Simulation summary

cubic MnSn₄ (Im3̄m) was studied in DFT (r2SCAN), where its net spin moment equals 0.75 μ_B/atom.
L12 MnNi₃ (-2% axial strain in the [001] direction) was studied in DFT-PBEsol, where its net spin moment equals 1.13 μ_B/atom. Measurements on unstrained MnNi3 (Cu3Au type (L1_2), Pm-3m) find a saturation moment per atom of 1.02 μB.